{"formula": "intermetallic TiPt6Zn5", "sg": "C2/m, No. 12", "xc": "r²SCAN", "unscreened Drude ħω_p [eV]": 4.28, "minimum Drude plasma frequency over polarization directions [eV]": 3.43, "solar absorptance of an opaque sample [%]": 40, "T_vis of a 10 nm film [%]": 18, "hyperbolic bandwidth [eV]": 0.00, "average interband ε₂ between 800 and 2500 nm": 40}
{"formula": "intermetallic Ba2Cu5Zn12", "sg": "R-3m, No. 166", "xc": "r²SCAN", "unscreened Drude ħω_p [eV]": 3.97, "minimum Drude plasma frequency over polarization directions [eV]": 3.53, "lowest plasmon excitation energy [eV]": 11.23, "plasmonic quality factor −ε_1/ε_2 at 633 nm": 0.54, "solar absorptance of an opaque sample [%]": 28, "T_vis of a 10 nm film [%]": 20}
{"formula": "Rh7Pd", "sg": "Fm-3m", "xc": "r²SCAN", "unscreened Drude ħω_p [eV]": 8.11, "lowest plasmon excitation energy [eV]": 8.87, "plasmonic quality factor −ε_1/ε_2 at 633 nm": 1.3, "solar absorptance of an opaque sample [%]": 16, "T_vis of a 10 nm film [%]": 11, "average interband ε₂ between 800 and 2500 nm": 69}
{"formula": "intermetallic In5Sn4Bi", "sg": "P4/mmm, No. 123", "xc": "r²SCAN", "unscreened Drude ħω_p [eV]": 8.69, "minimum Drude plasma frequency over polarization directions [eV]": 7.41, "lowest plasmon excitation energy [eV]": 12.01, "plasmonic quality factor −ε_1/ε_2 at 633 nm": 1.1, "solar absorptance of an opaque sample [%]": 14, "T_vis of a 10 nm film [%]": 11}
{"formula": "ordered YTe0.25Se0.75", "sg": "Pm-3m, No. 221", "xc": "r2SCAN+rVV10", "unscreened Drude ħω_p [eV]": 6.02, "lowest plasmon excitation energy [eV]": 2.67, "width of the transparent window on the high-energy side of the plasmon [eV]": 0.00, "plasmonic quality factor −ε_1/ε_2 at 633 nm": 2.2, "solar absorptance of an opaque sample [%]": 32, "T_vis of a 10 nm film [%]": 77}
{"formula": "intermetallic ZrPd14In", "sg": "P4/mmm, No. 123", "xc": "r²SCAN", "unscreened Drude ħω_p [eV]": 4.05, "minimum Drude plasma frequency over polarization directions [eV]": 3.62, "plasmonic quality factor −ε_1/ε_2 at 633 nm": 0.33, "solar absorptance of an opaque sample [%]": 34, "T_vis of a 10 nm film [%]": 21, "hyperbolic bandwidth [eV]": 0.00}
{"formula": "intermetallic LaAu3Al", "sg": "P6_3/mmc, No. 194", "xc": "r²SCAN", "unscreened Drude ħω_p [eV]": 4.45, "minimum Drude plasma frequency over polarization directions [eV]": 4.31, "lowest plasmon excitation energy [eV]": 11.17, "plasmonic quality factor −ε_1/ε_2 at 633 nm": 0.45, "solar absorptance of an opaque sample [%]": 36, "T_vis of a 10 nm film [%]": 29}
{"formula": "intermetallic CaIn2Ga", "sg": "P4/mmm, No. 123", "xc": "r²SCAN", "unscreened Drude ħω_p [eV]": 7.56, "minimum Drude plasma frequency over polarization directions [eV]": 7.45, "lowest plasmon excitation energy [eV]": 12.02, "plasmonic quality factor −ε_1/ε_2 at 633 nm": 1.7, "solar absorptance of an opaque sample [%]": 17, "T_vis of a 10 nm film [%]": 21}
{"formula": "intermetallic CaY2Zn3", "sg": "P4/mmm, No. 123", "xc": "r²SCAN", "unscreened Drude ħω_p [eV]": 4.03, "minimum Drude plasma frequency over polarization directions [eV]": 3.40, "lowest plasmon excitation energy [eV]": 12.43, "plasmonic quality factor −ε_1/ε_2 at 633 nm": 0.22, "solar absorptance of an opaque sample [%]": 44, "T_vis of a 10 nm film [%]": 34}
{"formula": "Ta3Ni20B6", "sg": "Fm-3m", "xc": "r²SCAN", "unscreened Drude ħω_p [eV]": 2.44, "lowest plasmon excitation energy [eV]": 20.63, "solar absorptance of an opaque sample [%]": 42, "T_vis of a 10 nm film [%]": 19, "average interband ε₂ between 800 and 2500 nm": 43}
{"formula": "intermetallic Sc2Ni2Sn", "sg": "Immm, No. 71", "xc": "r²SCAN", "unscreened Drude ħω_p [eV]": 3.82, "minimum Drude plasma frequency over polarization directions [eV]": 2.20, "lowest plasmon excitation energy [eV]": 14.09, "solar absorptance of an opaque sample [%]": 44, "T_vis of a 10 nm film [%]": 24, "hyperbolic bandwidth [eV]": 0.00}
{"formula": "intermetallic MnRh2Cu", "sg": "P4/mmm, No. 123", "xc": "r²SCAN", "unscreened Drude ħω_p [eV]": 5.83, "minimum Drude plasma frequency over polarization directions [eV]": 5.18, "plasmonic quality factor −ε_1/ε_2 at 633 nm": 0.12, "solar absorptance of an opaque sample [%]": 31, "T_vis of a 10 nm film [%]": 15, "hyperbolic bandwidth [eV]": 0.00}
{"formula": "iridium indium boride Ir3InB2", "sg": "Pmma, No. 51", "xc": "r²SCAN", "unscreened Drude ħω_p [eV]": 4.27, "minimum Drude plasma frequency over polarization directions [eV]": 2.69, "lowest plasmon excitation energy [eV]": 22.97, "solar absorptance of an opaque sample [%]": 49, "T_vis of a 10 nm film [%]": 34, "hyperbolic bandwidth [eV]": 0.00}
{"formula": "lanthanum tin antimonide LaSnSb", "sg": "Cmcm, No. 63", "xc": "r2SCAN+rVV10", "unscreened Drude ħω_p [eV]": 3.97, "minimum Drude plasma frequency over polarization directions [eV]": 2.92, "lowest plasmon excitation energy [eV]": 13.96, "plasmonic quality factor −ε_1/ε_2 at 633 nm": 0.22, "solar absorptance of an opaque sample [%]": 38, "T_vis of a 10 nm film [%]": 25}
{"formula": "calcium yttrium nitride CaY5N6", "sg": "C2/m, No. 12", "xc": "r²SCAN", "unscreened Drude ħω_p [eV]": 2.87, "minimum Drude plasma frequency over polarization directions [eV]": 2.79, "lowest plasmon excitation energy [eV]": 1.32, "width of the transparent window on the high-energy side of the plasmon [eV]": 0.00, "solar absorptance of an opaque sample [%]": 69, "T_vis of a 10 nm film [%]": 64}
{"formula": "Mg8Au2Sn", "sg": "Cm", "xc": "r²SCAN", "unscreened Drude ħω_p [eV]": 4.79, "minimum Drude plasma frequency over polarization directions [eV]": 4.43, "lowest plasmon excitation energy [eV]": 11.71, "plasmonic quality factor −ε_1/ε_2 at 633 nm": 0.51, "solar absorptance of an opaque sample [%]": 28, "T_vis of a 10 nm film [%]": 16}
{"formula": "intermetallic LaPdSn", "sg": "Pnma, No. 62", "xc": "r²SCAN", "unscreened Drude ħω_p [eV]": 2.82, "minimum Drude plasma frequency over polarization directions [eV]": 2.64, "lowest plasmon excitation energy [eV]": 12.45, "solar absorptance of an opaque sample [%]": 50, "T_vis of a 10 nm film [%]": 28, "hyperbolic bandwidth [eV]": 0.00}
{"formula": "Y6Mg2C", "sg": "C2/m", "xc": "r²SCAN", "unscreened Drude ħω_p [eV]": 1.16, "minimum Drude plasma frequency over polarization directions [eV]": 0.88, "lowest plasmon excitation energy [eV]": 11.35, "plasmonic quality factor −ε_1/ε_2 at 633 nm": 0.05, "solar absorptance of an opaque sample [%]": 48, "T_vis of a 10 nm film [%]": 36}
{"formula": "intermetallic YPd2Zn9", "sg": "I4_1/amd, No. 141", "xc": "r²SCAN", "unscreened Drude ħω_p [eV]": 3.64, "minimum Drude plasma frequency over polarization directions [eV]": 3.41, "lowest plasmon excitation energy [eV]": 12.45, "plasmonic quality factor −ε_1/ε_2 at 633 nm": 0.48, "solar absorptance of an opaque sample [%]": 32, "T_vis of a 10 nm film [%]": 26}
{"formula": "Y4ZrRh5", "sg": "P4/mmm", "xc": "r²SCAN", "unscreened Drude ħω_p [eV]": 4.10, "minimum Drude plasma frequency over polarization directions [eV]": 3.72, "lowest plasmon excitation energy [eV]": 11.26, "plasmonic quality factor −ε_1/ε_2 at 633 nm": 0.37, "solar absorptance of an opaque sample [%]": 42, "T_vis of a 10 nm film [%]": 43}
{"formula": "intermetallic YNi4Sn2", "sg": "I4/mcm, No. 140", "xc": "r²SCAN", "unscreened Drude ħω_p [eV]": 3.71, "minimum Drude plasma frequency over polarization directions [eV]": 3.25, "lowest plasmon excitation energy [eV]": 13.97, "plasmonic quality factor −ε_1/ε_2 at 633 nm": 0.05, "solar absorptance of an opaque sample [%]": 46, "T_vis of a 10 nm film [%]": 32}
{"formula": "Mg5NiAu6", "sg": "Immm", "xc": "r²SCAN", "unscreened Drude ħω_p [eV]": 6.34, "minimum Drude plasma frequency over polarization directions [eV]": 6.08, "plasmonic quality factor −ε_1/ε_2 at 633 nm": 1.1, "solar absorptance of an opaque sample [%]": 22, "T_vis of a 10 nm film [%]": 21, "hyperbolic bandwidth [eV]": 0.00}
{"formula": "Er3Ag3Ga8", "sg": "Immm", "xc": "r²SCAN", "unscreened Drude ħω_p [eV]": 3.09, "minimum Drude plasma frequency over polarization directions [eV]": 2.42, "lowest plasmon excitation energy [eV]": 13.85, "solar absorptance of an opaque sample [%]": 39, "T_vis of a 10 nm film [%]": 14, "hyperbolic bandwidth [eV]": 0.00}
{"formula": "intermetallic Sc5CuAu4", "sg": "P4/mmm, No. 123", "xc": "r²SCAN", "unscreened Drude ħω_p [eV]": 5.21, "minimum Drude plasma frequency over polarization directions [eV]": 4.33, "lowest plasmon excitation energy [eV]": 12.12, "plasmonic quality factor −ε_1/ε_2 at 633 nm": 0.54, "solar absorptance of an opaque sample [%]": 41, "T_vis of a 10 nm film [%]": 60}